DFT results

harmonic transition-state theory on RPBE//rev-vdW-DF2 predicts that the reaction Rh(C2H4)2(Cp)* + O* → Rh(cyclo[CCHCHCHCH])(C2H4)2* + OH* on Rh(211) precovered with 7.9 O per nm² (1.78 nm² surface supercell) (remark: the layer rearranges into a higher form than its reference, and a lower one may exist; an adsorbate's ring lies on the surface, and has nearly left its metal; an adsorbed state may be short-lived; may be too fast, as any rise to the separated fragments isn't counted) has a log10 of the forward rate constant in s⁻¹ at 200 °C, per site at unit coverages of -1.1, a log10 of the forward rate constant in s⁻¹ at 300 °C, per site at unit coverages of 1.4 and a log10 of the forward rate constant in s⁻¹ at 400 °C, per site at unit coverages of 3.1.

harmonic transition-state theory on RPBE//rev-vdW-DF2 gives the reaction SiH3N(CH3)2* → SiH2N(CH3)2* + H* on Si-terminated CoSi2(111) precovered with 3.4 acac per nm² (1.49 nm² cell, acac: acetylacetonate) (remark: the surface itself rearranges; the layer rearranges into a lower form than its reference; an adsorbed state may be short-lived; it may split as it lands; the layer has a lower arrangement that the search missed; counts from the reactant's rearranged layer; the top may be too high, as its layer is in a higher form than the reactant's; may be too fast, as any rise to the separated fragments isn't counted; the reactant is unbound in this method, so this means little) a log10 of the rate constant of the forward reaction in s⁻¹ at 200 °C of -22.0, a log10 of the rate constant of the forward reaction in s⁻¹ at 300 °C of -16.6 and a log10 of the rate constant of the forward reaction in s⁻¹ at 400 °C of -12.7.

harmonic transition-state theory on optB88-vdW//rev-vdW-DF2 gives the reaction Si2Cl6* → 2 SiCl3* on Ni/Si-terminated NiSi(111) precovered with 1.9 (EtCp) per nm² (1.54 nm² surface supercell) (remark: the same calculation in rev-vdW-DF2 missed its lab check on clean surfaces' barriers; a lower path, on which other bonds change too, may exist; no saddle, and the path may rise further; may be too fast, as any rise to the separated fragments isn't counted) a log10 of the rate constant of the forward reaction in s⁻¹ at 200 °C of 3.1, a log10 of the rate constant of the forward reaction in s⁻¹ at 300 °C of 5.1, a log10 of the rate constant of the forward reaction in s⁻¹ at 400 °C of 6.5 and a log10 γ (reaction probability per gas-phase collision with the surface, no blocking by the layer, 300 °C) of -4.9.

harmonic transition-state theory on RPBE//rev-vdW-DF2 predicts that the reaction Ti(CH3)2(NH3)Cp2* → Ti(CH3)2Cp2* + NH3* on N/Ti-terminated TiN(100) has a log10 of the rate constant of the forward reaction in s⁻¹ at 200 °C of 7.5, a log10 of the rate constant of the forward reaction in s⁻¹ at 300 °C of 8.4, a log10 of the rate constant of the forward reaction in s⁻¹ at 400 °C of 9.1 and a log10(k_rev/s⁻¹) at 300 °C, per site at unit coverages of 0.0.

harmonic transition-state theory on rev-vdW-DF2 predicts that reaction of adsorbed Ni(tmeda)Cl2 with adsorbed Al(CH3)3 to give adsorbed Ni(tmeda)Cl and adsorbed Al(CH3)3Cl on Al-terminated Ni2Al3(10-11) (tmeda: tetramethylethylenediamine) (remark: this method missed its lab check on barriers; only an estimate, as no saddle converged) has a log10 of the forward rate constant in s⁻¹ at 200 °C, per site at unit coverages of 4.8, a log10 of the forward rate constant in s⁻¹ at 300 °C, per site at unit coverages of 6.4, a log10 of the forward rate constant in s⁻¹ at 400 °C, per site at unit coverages of 7.5 and a log10(k_rev/s⁻¹) at 300 °C, per site at unit coverages of 3.7.

harmonic transition-state theory on optB88-vdW//rev-vdW-DF2 predicts that the reaction Mo(PhMe)2* → Mo(PhMe)* + PhMe* on Mo(110) precovered with 9.1 O per nm² (1.75 nm² surface supercell) (remark: the same calculation in rev-vdW-DF2 missed its lab check on clean surfaces' barriers; includes a transfer of charge that depends on the cell, and is probably overstated; the barrier may be too high, as the path starts above the reactants' lowest state; the path may rise further; only an estimate, as no saddle converged; may be too fast, as any rise to the separated fragments isn't counted) has a log10 of the rate constant of the forward reaction in s⁻¹ at 200 °C of -7.3, a log10 of the rate constant of the forward reaction in s⁻¹ at 300 °C of -4.0 and a log10 of the rate constant of the forward reaction in s⁻¹ at 400 °C of -1.6.

harmonic transition-state theory on rev-vdW-DF2 predicts that Ir(CH2CHCH2)3* dissociation to Ir(CH2CHCH2)2(CH2CHCH)* + H* on H/Ir(211) with an initial coverage of 5.5 H atoms/nm² (1.82 nm² surface supercell) (remark: this method missed its lab check on clean surfaces' barriers; the barrier may be too high, as the path starts above the reactants' lowest state; may be too fast, as any rise to the separated fragments isn't counted) has a log10 of the rate constant of the forward reaction in s⁻¹ at 200 °C of 7.8, a log10 of the rate constant of the forward reaction in s⁻¹ at 300 °C of 8.7 and a log10 of the rate constant of the forward reaction in s⁻¹ at 400 °C of 9.4.

harmonic transition-state theory on RPBE//rev-vdW-DF2 gives the reaction AlH(CH3)2* → Al(CH3)2* + H* on Al-terminated γ-TiAl(110) precovered with 7.3 Br per nm² (1.37 nm² surface supercell) (remark: the surface itself rearranges; the layer has a lower arrangement that the search missed; the barrier may be too high, as the path starts above the reactants' lowest state; the saddle has no imaginary mode on a rigid slab; may include a further rebuilding of the surface) a log10 of the rate constant of the forward reaction in s⁻¹ at 200 °C of 0.0, a log10 of the rate constant of the forward reaction in s⁻¹ at 300 °C of 2.2 and a log10 of the rate constant of the forward reaction in s⁻¹ at 400 °C of 3.7.

harmonic transition-state theory on RPBE//rev-vdW-DF2 predicts that transfer of the cyclic CH2CHCHCHCHCH ligand from adsorbed Ru(cyclo[CH2CHCHCHCHCH])(CO)3 to the Ru(10-15) surface, giving Ru(CO)3* and cyclo[CH2CHCHCHCHCH]* (remark: an adsorbate's ring lies on the surface, and has nearly left its metal) has a log10 of the rate constant of the forward reaction in s⁻¹ at 200 °C of 10.8, a log10 of the rate constant of the forward reaction in s⁻¹ at 300 °C of 11.2 and a log10 of the rate constant of the forward reaction in s⁻¹ at 400 °C of 11.5.

harmonic transition-state theory on rev-vdW-DF2 gives the reaction Al(CH3)3* → Al(CH3)2* + CH3* on Al-terminated Al3Ta(110) precovered with 8.6 CH3O per nm² (1.4 nm² cell) (remark: this method missed its lab check on clean surfaces' barriers; an adsorbed state may be short-lived; the layer has a lower arrangement that the search missed; the saddle has no imaginary mode on a rigid slab; the surface itself rearranges; the layer rearranges into a higher form than its reference, and a lower one may exist; getting through the layer probably has a higher barrier) a log10 of the rate constant of the forward reaction in s⁻¹ at 200 °C of -14.4, a log10 of the rate constant of the forward reaction in s⁻¹ at 300 °C of -10.5 and a log10 of the rate constant of the forward reaction in s⁻¹ at 400 °C of -7.7.

harmonic transition-state theory on r2SCAN+rVV10//rev-vdW-DF2 gives the reaction Al(CH3)I* → Al(CH3)* + I* on Al/Cu-terminated θ-CuAl2(101) (remark: the same calculation in rev-vdW-DF2 missed its lab check on barriers) a log10 of the rate constant of the forward reaction in s⁻¹ at 200 °C of 11.4, a log10 of the rate constant of the forward reaction in s⁻¹ at 300 °C of 11.6, a log10 of the rate constant of the forward reaction in s⁻¹ at 400 °C of 11.8 and a log10(k_rev/s⁻¹) at 300 °C, per site at unit coverages of 9.0.

harmonic transition-state theory on r2SCAN+rVV10//rev-vdW-DF2 predicts that BH2N(C(CH3)(NCH(CH3)2))(CH(CH3)2)* → iPr-amd* + BH2* on Cu(111) (iPr-amd: N,N'-diisopropylacetamidinate) (remark: the same calculation in rev-vdW-DF2 missed its lab check on barriers; a lower, chelated state may have been missed) has a log10 of the rate constant of the forward reaction in s⁻¹ at 200 °C of 1.6, a log10 of the rate constant of the forward reaction in s⁻¹ at 300 °C of 3.6 and a log10 of the rate constant of the forward reaction in s⁻¹ at 400 °C of 5.1.

harmonic transition-state theory on rev-vdW-DF2 gives the surface step Hf(CH3O)* + H* → Hf* + CH3OH* on the Hf/N-terminated HfN(100) surface (remark: this method missed its lab check on barriers; the saddle is only one stage's, and another may be higher; DFT didn't follow the whole path) a log10 of the forward rate constant in s⁻¹ at 200 °C, per site at unit coverages of -14.4, a log10 of the forward rate constant in s⁻¹ at 300 °C, per site at unit coverages of -9.6, a log10 of the forward rate constant in s⁻¹ at 400 °C, per site at unit coverages of -6.3 and a log10(k_rev/s⁻¹) at 300 °C, per site at unit coverages of 10.7.

harmonic transition-state theory on RPBE//rev-vdW-DF2 predicts that SiHCl3(ads) → SiCl3(ads) + H(ads) on Si-terminated PtSi(011), axes b < a < c, at an F precoverage of 5.1 nm⁻² (1.58 nm² surface supercell) (remark: may be too fast, as any rise to the separated fragments isn't counted; the reactant is unbound in this method, so this means little) has a log10 of the rate constant of the forward reaction in s⁻¹ at 200 °C of -1.7, a log10 of the rate constant of the forward reaction in s⁻¹ at 300 °C of 0.7 and a log10 of the rate constant of the forward reaction in s⁻¹ at 400 °C of 2.3.

harmonic transition-state theory on RPBE//rev-vdW-DF2 predicts that the MoSi2(110) surface step SiBr2I2(a) → SiBr2I(a) + I(a) (tetragonal phase, Mo/Si-terminated) (remark: the barrier may be too low, as DFT didn't follow the whole path) has a log10 of the rate constant of the forward reaction in s⁻¹ at 200 °C of 9.5, a log10 of the rate constant of the forward reaction in s⁻¹ at 300 °C of 10.0, a log10 of the rate constant of the forward reaction in s⁻¹ at 400 °C of 10.3, a log10(k_rev/s⁻¹) at 300 °C, per site at unit coverages of 3.4 and a log10 of the reaction probability per gas-surface collision at 300 °C of 0.0.

harmonic transition-state theory on RPBE//rev-vdW-DF2 gives the reaction SiI* + H* → HI* + Si* on Si/Ti-terminated Ti5Si3(0001) (remark: the program warned about an electronic state; a much lower path may exist; the path's real top is probably higher; only an estimate, as no saddle converged) a log10 of the forward rate constant in s⁻¹ at 200 °C, per site at unit coverages of -12.0, a log10 of the forward rate constant in s⁻¹ at 300 °C, per site at unit coverages of -7.4, a log10 of the forward rate constant in s⁻¹ at 400 °C, per site at unit coverages of -4.2 and a log10(k_rev/s⁻¹) at 300 °C, per site at unit coverages of 10.5.

harmonic transition-state theory on RPBE//rev-vdW-DF2 gives scission of surface-bound W(CH2)(CH3)5 into surface-bound W(CH3)5 and CH2 on W(110) a log10 of the rate constant of the forward reaction in s⁻¹ at 200 °C of 12.3, a log10 of the rate constant of the forward reaction in s⁻¹ at 300 °C of 12.4 and a log10 of the rate constant of the forward reaction in s⁻¹ at 400 °C of 12.5.

harmonic transition-state theory on optB88-vdW//rev-vdW-DF2 predicts that the reaction C2H5* → CH3CH* + H* on Al-terminated Al3Ti(110) precovered with 10.7 C per nm² (1.4 nm² cell) (remark: the same calculation in rev-vdW-DF2 missed its lab check on clean surfaces' barriers; the surface itself rearranges; the layer rearranges into a lower form than its reference; the layer has a lower arrangement that the search missed; the barrier may be too high, as the path starts above the reactants' lowest state; counts from the reactant's rearranged layer; the top may be too high, as its layer is in a higher form than the reactant's; may include a further rebuilding of the surface) has a log10 of the rate constant of the forward reaction in s⁻¹ at 200 °C of -6.0, a log10 of the rate constant of the forward reaction in s⁻¹ at 300 °C of -2.8 and a log10 of the rate constant of the forward reaction in s⁻¹ at 400 °C of -0.5.

harmonic transition-state theory on rev-vdW-DF2 gives Al(N(CH3)2)2(ads) + ZrF4(ads) → Al(N(CH3)2)2F(ads) + ZrF3(ads) on Al-terminated D0₂₃-ZrAl3(110) (remark: this method missed its lab check on barriers) a log10 of the forward rate constant in s⁻¹ at 200 °C, per site at unit coverages of 4.1, a log10 of the forward rate constant in s⁻¹ at 300 °C, per site at unit coverages of 5.7, a log10 of the forward rate constant in s⁻¹ at 400 °C, per site at unit coverages of 6.8 and a log10(k_rev/s⁻¹) at 300 °C, per site at unit coverages of 9.2.

harmonic transition-state theory on RPBE//rev-vdW-DF2 predicts that Al(CH3)2Cl* → Al(CH3)2* + Cl* on Al-terminated RuAl(100) with 2.5 EtCp nm⁻² preadsorbed (1.61 nm² surface supercell) (remark: the saddle has no imaginary mode on a rigid slab; the layer rearranges into a higher form than its reference, and a lower one may exist; the search may have missed a lower arrangement of the layer; may be too fast, as any rise to the separated fragments isn't counted; the reactant is unbound in this method, so this means little) has a log10 of the rate constant of the forward reaction in s⁻¹ at 200 °C of 13.0, a log10 of the rate constant of the forward reaction in s⁻¹ at 300 °C of 13.1 and a log10 of the rate constant of the forward reaction in s⁻¹ at 400 °C of 13.1.

harmonic transition-state theory on RPBE//rev-vdW-DF2 gives the reaction H2* → 2 H* on N(CH3)2-precovered (4.3 nm⁻²), Al/Ni-terminated NiAl(110) (0.94 nm² surface supercell) (remark: the barrier may be far too high, as the path may not begin at the reactant's lowest pose) a log10 of the rate constant of the forward reaction in s⁻¹ at 200 °C of 4.2, a log10 of the rate constant of the forward reaction in s⁻¹ at 300 °C of 5.2, a log10 of the rate constant of the forward reaction in s⁻¹ at 400 °C of 5.9 and a log10(k_rev/s⁻¹) at 300 °C, per site at unit coverages of 3.5.

harmonic transition-state theory on rev-vdW-DF2 predicts that the reaction WOF4* → WOF3* + F* on Si-terminated tetragonal WSi2(112) precovered with 4.8 CH3 per nm² (1.24 nm² cell) (remark: this method missed its lab check on clean surfaces' barriers; the layer rearranges into a higher form than its reference, and a lower one may exist; may be too fast, as any rise to the separated fragments isn't counted) has a log10 of the rate constant of the forward reaction in s⁻¹ at 200 °C of -1.6, a log10 of the rate constant of the forward reaction in s⁻¹ at 300 °C of 0.8, a log10 of the rate constant of the forward reaction in s⁻¹ at 400 °C of 2.4 and a log10 γ (reaction probability per gas-phase collision with the surface, no blocking by the layer, 300 °C) of -12.3.

harmonic transition-state theory on RPBE//rev-vdW-DF2 gives the reaction AlH(iPr-amd)* → AlH* + iPr-amd* on Al/Cu-terminated η2-CuAl(001) (axes b < c < a) (iPr-amd: N,N'-diisopropylacetamidinate) (remark: the barrier may be far too high, as the path may not begin at the reactant's lowest pose) a log10 of the rate constant of the forward reaction in s⁻¹ at 200 °C of 5.9, a log10 of the rate constant of the forward reaction in s⁻¹ at 300 °C of 7.4, a log10 of the rate constant of the forward reaction in s⁻¹ at 400 °C of 8.5 and a log10(k_rev/s⁻¹) at 300 °C, per site at unit coverages of 2.7.

harmonic transition-state theory on RPBE//rev-vdW-DF2 predicts that the reaction ScI3* + SiH3* → ScI2* + SiH3I* on Sc/Si-terminated ScSi(010) (axes c < a < b) (remark: the barrier may be too low, as DFT didn't follow the whole path; the path's real top is probably higher; only an estimate, as no saddle converged) has a log10 of the forward rate constant in s⁻¹ at 200 °C, per site at unit coverages of -4.3, a log10 of the forward rate constant in s⁻¹ at 300 °C, per site at unit coverages of -1.2 and a log10 of the forward rate constant in s⁻¹ at 400 °C, per site at unit coverages of 1.0.

harmonic transition-state theory on optB88-vdW//rev-vdW-DF2 gives the reaction Ni(CH2CHCH2)2* → Ni(CH2CHCH2)* + CH2CHCH2* on Ni-terminated δ-Ni2Si(100) (axes b < a < c) precovered with 2.9 N(CH3)2 per nm² (1.05 nm² surface supercell) (remark: the same calculation in rev-vdW-DF2 missed its lab check on clean surfaces' barriers; the layer rearranges into a higher form than its reference, and a lower one may exist; an adsorbed state may be short-lived; DFT didn't follow the whole path; may be too fast, as any rise to the separated fragments isn't counted) a log10 of the rate constant of the forward reaction in s⁻¹ at 200 °C of 9.3, a log10 of the rate constant of the forward reaction in s⁻¹ at 300 °C of 10.0 and a log10 of the rate constant of the forward reaction in s⁻¹ at 400 °C of 10.4.

harmonic transition-state theory on r2SCAN+rVV10//rev-vdW-DF2 predicts that the reaction NH* + O* → OH* + N* on Pt(111) (remark: the same calculation in rev-vdW-DF2 missed its lab check on barriers) has a log10 of the forward rate constant in s⁻¹ at 200 °C, per site at unit coverages of -4.0, a log10 of the forward rate constant in s⁻¹ at 300 °C, per site at unit coverages of -1.0, a log10 of the forward rate constant in s⁻¹ at 400 °C, per site at unit coverages of 1.2 and a log10(k_rev/s⁻¹) at 300 °C, per site at unit coverages of 2.2.

harmonic transition-state theory on r2SCAN+rVV10//rev-vdW-DF2 predicts that the reaction Mo(NH3)Cl5* → Mo(HCl)(NH2)Cl4* on Mo/N-terminated β-Mo2N(001) (remark: the same calculation in rev-vdW-DF2 missed its lab check on barriers; may include the slab's own magnetism; only an estimate, as no saddle converged) has a log10 of the rate constant of the forward reaction in s⁻¹ at 200 °C of -1.4, a log10 of the rate constant of the forward reaction in s⁻¹ at 300 °C of 1.0, a log10 of the rate constant of the forward reaction in s⁻¹ at 400 °C of 2.8 and a log10(k_rev/s⁻¹) at 300 °C of 10.6.

harmonic transition-state theory on rev-vdW-DF2 predicts that the reaction SiCl2F* → SiClF* + Cl* on Si/Ti-terminated C54-TiSi2(131) (axes a < b < c) (remark: this method missed its lab check on barriers) has a log10 of the rate constant of the forward reaction in s⁻¹ at 200 °C of 12.1, a log10 of the rate constant of the forward reaction in s⁻¹ at 300 °C of 12.2, a log10 of the rate constant of the forward reaction in s⁻¹ at 400 °C of 12.3 and a log10(k_rev/s⁻¹) at 300 °C, per site at unit coverages of 5.7.

harmonic transition-state theory on rev-vdW-DF2 predicts that O atom transfer from adsorbed CH3O to the Si-terminated Mo5Si3(110) surface, leaving CH3* (remark: this method missed its lab check on barriers) has a log10 of the rate constant of the forward reaction in s⁻¹ at 200 °C of 1.5, a log10 of the rate constant of the forward reaction in s⁻¹ at 300 °C of 3.8, a log10 of the rate constant of the forward reaction in s⁻¹ at 400 °C of 5.5 and a log10(k_rev/s⁻¹) at 300 °C, per site at unit coverages of -5.1.

harmonic transition-state theory on optB88-vdW//rev-vdW-DF2 gives the reaction NiO(tmeda)* → Ni(tmeda)* + O* on Ni(111) (tmeda: tetramethylethylenediamine) (remark: the same calculation in rev-vdW-DF2 missed its lab check on barriers; the saddle has no imaginary mode on a rigid slab) a log10 of the rate constant of the forward reaction in s⁻¹ at 200 °C of 12.4, a log10 of the rate constant of the forward reaction in s⁻¹ at 300 °C of 12.4, a log10 of the rate constant of the forward reaction in s⁻¹ at 400 °C of 12.5 and a log10(k_rev/s⁻¹) at 300 °C, per site at unit coverages of 12.0.